First-principles data

BaFeRhO$_{6}$ (barium iron rhodium oxide) (space group P312, trigonal) by r2SCAN+U -> net magnetic moment μ 0.00 μB per atom
Rb$_{2}$SrPuBr$_{8}$ (rubidium strontium plutonium bromide) (space group P2/m, monoclinic) by r2SCAN+rVV10 -> net magnetic moment μ 0.00 μB per atom